Computed values

[r²SCAN+SOC] Sc₄Ru₃Si(110) [No. 123], 9.1 Å slab: work function φ = 4.15 eV